Calculated properties

We ran DFT-r2SCAN on a Ga atom (bonded to 4 O; 2.68 Å from the defect) at an O vacancy holding one H (charge -1; as H on metal; the missing O was bonded to 1 In and 2 Ga; nearest metals Ga at 1.8 Å, In at 2.1 Å, Ga at 2.7 Å, In at 3.2 Å and Zn at 3.3 Å) in amorphous indium gallium zinc oxide with an atomic ratio of In:Ga:Zn = 2:1:1 (remark: such values missed their lab check; a learned potential made the glass; it may ionize in a larger cell; metals trap two of the electrons, and in HSE06 such forms are almost never as stable as charge +1; includes a lasting rearrangement of the glass) and found that its ⁷¹Ga NMR quadrupolar coupling parameter C_Q is 23.6 MHz and its η (EFG) is 0.40. We ran DFT-r2SCAN on a Ga atom (neighbours O at 1.82, 1.84 and 1.87 Å; H at 1.61 Å; nearest metal Ga at 3.04 Å; 1.61 Å from the defect) at an O vacancy holding two H (charge 0; as two H on metals; the missing O was bonded to 2 In and 1 Ga; nearest metals Ga at 1.8 Å, In at 2.3 Å, In at 2.4 Å, Ga at 3.2 Å and Ga at 3.4 Å) in amorphous InGaZnO4 of low density (5.24 g/cm³) (remark: such values missed their lab check; a learned potential made the glass) and found that its ⁷¹Ga NMR quadrupolar coupling parameter C_Q is 12.4 MHz and its η (EFG) is 0.19. We ran r2SCAN with semicore states on a Ga atom (bonded to 5 O at 1.82 to 2.23 Å) in amorphous Ga2O3 (pristine structure from quench run 1) (remark: such values missed their lab check; a learned potential made the glass; the sign means little, as η is near 1) and found that its ⁷¹Ga NMR quadrupolar coupling parameter C_Q is -12.0 MHz. We ran LAK on r2SCAN geometries on a Ga atom (bonded to 4 O at 1.84 to 1.86 Å) in amorphous indium gallium zinc oxide with an atomic ratio of In:Ga:Zn = 2:2:1 (pristine structure from quench run 5) (remark: such values missed their lab check; a learned potential made the glass) and found that its ⁷¹Ga NMR quadrupolar coupling parameter C_Q is -6.9 MHz. When a Ga atom (bonded to 4 O; 3.22 Å from the defect) at an O vacancy holding one H (charge +1; as H on metal; the missing O was bonded to 2 In and 1 Zn; nearest metals In at 1.9 Å, In at 2.2 Å, Zn at 3.0 Å, Ga at 3.2 Å and In at 3.7 Å) in amorphous indium gallium zinc oxide with an atomic ratio of In:Ga:Zn = 3:1:1 is calculated with LAK on r2SCAN geometries (remark: such values missed their lab check; a learned potential made the glass; includes a lasting rearrangement of the glass), the ⁷¹Ga NMR quadrupolar coupling parameter C_Q is -18.6 MHz. We ran DFT-r2SCAN on a Ga atom (bonded to 5 O; 3.82 Å from the defect) at interstitial H (charge -1; as H on metal; nearest metals Zn at 1.7 Å, Zn at 1.7 Å, Zn at 2.7 Å, In at 2.9 Å and Zn at 3.0 Å) in amorphous indium gallium zinc oxide with an atomic ratio of In:Ga:Zn = 1:1:2 (remark: such values missed their lab check; a learned potential made the glass; usually not the lowest form at this charge) and found that its ⁷¹Ga NMR quadrupolar coupling parameter C_Q is 8.9 MHz and its η (EFG) is 0.58. When a Ga atom (bonded to 4 O at 1.82 to 1.95 Å) in amorphous indium gallium zinc oxide with an atomic ratio of In:Ga:Zn = 1:2:1 (pristine structure from quench run 3) is calculated with DFT-r2SCAN (remark: such values missed their lab check; a learned potential made the glass), the ⁷¹Ga NMR quadrupolar coupling parameter C_Q is 21.4 MHz and the η (EFG) is 0.75. When a Ga atom (with a share of the trapped electrons; neighbours O at 1.88, 1.88 and 1.90 Å; nearest metal In at 2.77 Å; 1.32 Å from the defect) at an O vacancy (charge 0; the missing O was bonded to 2 In, 1 Ga and 1 Zn; nearest metals Ga at 1.3 Å, In at 2.0 Å, In at 2.4 Å, Zn at 2.5 Å and In at 3.5 Å) in amorphous indium gallium zinc oxide with an atomic ratio of In:Ga:Zn = 4:1:1 is calculated with HSE06 on r2SCAN geometries (remark: such values missed their lab check; a learned potential made the glass), the ⁷¹Ga NMR quadrupolar coupling parameter C_Q is -11.7 MHz and the η (EFG) is 0.52. We ran r2SCAN with semicore states on a Ga atom (bonded to 4 O at 1.79 to 1.91 Å) in amorphous indium gallium zinc oxide with an atomic ratio of In:Ga:Zn = 1:3:6 (pristine structure from quench run 3) (remark: such values missed their lab check; a learned potential made the glass) and found that its ⁷¹Ga NMR quadrupolar coupling parameter C_Q is -19.9 MHz. When a Ga atom (bonded to 4 O; 3.74 Å from the defect) at interstitial H (charge -1; as H on metal; nearest metals In at 1.8 Å, Ga at 2.4 Å, Zn at 2.6 Å, Zn at 2.7 Å and Ga at 3.3 Å) in amorphous indium gallium zinc oxide with an atomic ratio of In:Ga:Zn = 1:1:4 is calculated with DFT-r2SCAN (remark: such values missed their lab check; a learned potential made the glass; usually not the lowest form at this charge), the ⁷¹Ga NMR quadrupolar coupling parameter C_Q is 9.9 MHz and the η (EFG) is 0.88. We ran LAK on r2SCAN geometries on a Ga atom (bonded to 4 O; 3.95 Å from the defect) at an O vacancy holding one H (charge +1; as H on metal; the missing O was bonded to 2 Ga and 2 Zn; nearest metals Ga at 1.8 Å, Zn at 2.0 Å, Ga at 2.5 Å, Zn at 2.7 Å and Zn at 2.9 Å) in amorphous gallium zinc oxide with an atomic Ga:Zn ratio of 1:1 (remark: such values missed their lab check; a learned potential made the glass) and found that its ⁷¹Ga NMR quadrupolar coupling parameter C_Q is 19.3 MHz. We ran HSE06 on r2SCAN geometries on a Ga atom (bonded to 4 O; 3.66 Å from the defect) at an O vacancy (charge 0; the missing O was bonded to 2 Ga and 1 Zn; nearest metals Ga at 1.6 Å, Ga at 1.8 Å, Zn at 2.5 Å, Ga at 3.0 Å and Ga at 3.3 Å) in amorphous gallium zinc oxide with an atomic Ga:Zn ratio of 5:1 (remark: such values missed their lab check; a learned potential made the glass) and found that its ⁷¹Ga NMR quadrupolar coupling parameter C_Q is 12.2 MHz. When a Ga atom (bonded to 5 O at 1.85 to 2.06 Å) in amorphous In-Ga-Zn oxide (In:Ga:Zn = 3:1:2) (defect-free, quenched sample 7) is calculated with r2SCAN with semicore states (remark: such values missed their lab check; a learned potential made the glass), the ⁷¹Ga NMR quadrupolar coupling parameter C_Q is -12.0 MHz. When a Ga atom (bonded to 4 O; 3.03 Å from the defect) at interstitial H (charge -1; as H on metal; nearest metals In at 1.9 Å, In at 2.0 Å, Ga at 2.8 Å, Ga at 3.0 Å and In at 3.1 Å) in amorphous In-Ga-Zn oxide (In:Ga:Zn = 10:1:1) is calculated with DFT-r2SCAN (remark: such values missed their lab check; a learned potential made the glass; usually not the lowest form at this charge), the ⁷¹Ga NMR quadrupolar coupling parameter C_Q is 8.6 MHz and the η (EFG) is 0.65. We ran HSE06 on r2SCAN geometries on a Ga atom (bonded to 4 O; 3.72 Å from the defect) at interstitial H (charge -1; as H on metal; nearest metals Ga at 1.6 Å, Zn at 1.7 Å, Ga at 2.5 Å, Ga at 3.0 Å and In at 3.0 Å) in amorphous In-Ga-Zn oxide (In:Ga:Zn = 2:3:1) (remark: such values missed their lab check; a learned potential made the glass; usually not the lowest form at this charge; includes a lasting rearrangement of the glass) and found that its ⁷¹Ga NMR quadrupolar coupling parameter C_Q is 17.5 MHz. When a Ga atom (bonded to 4 O; 3.53 Å from the defect) at interstitial H (charge -1; as H on metal; nearest metals Ga at 1.5 Å, Zn at 2.6 Å, Ga at 3.0 Å, Ga at 3.0 Å and Ga at 3.1 Å) in amorphous In-Ga-Zn oxide (In:Ga:Zn = 1:3:2) is calculated with HSE06 on r2SCAN geometries (remark: such values missed their lab check; a learned potential made the glass; usually not the lowest form at this charge), the ⁷¹Ga NMR quadrupolar coupling parameter C_Q is -11.4 MHz.